An O atom (bonded to 3 In and 1 Zn at 1.98 to 2.16 Å) in glassy InGaZnO₄ (defect-free, melt-quenched sample 1) was studied in DFT-r2SCAN (remark: such values missed their lab check; a learned potential made the glass), where its oxygen-17 quadrupolar coupling C_Q equals -2.24 MHz and its EFG asymmetry parameter η equals 0.87. Within LAK on r2SCAN geometries, an O atom (bonded to 2 In and 1 Ga; 1.89 Å from the defect) at an O vacancy (charge +2; the missing O was bonded to 1 In, 1 Ga and 2 Zn; nearest metals Zn at 1.9 Å, Ga at 2.0 Å, In at 2.0 Å, Zn at 2.7 Å and Zn at 3.7 Å) in amorphous mixed oxide of indium, gallium and zinc in the atomic proportions 2:1:1 (remark: such values missed their lab check; a learned potential made the glass; includes a lasting rearrangement of the glass) is found to have an oxygen-17 quadrupolar coupling C_Q of 5.53 MHz.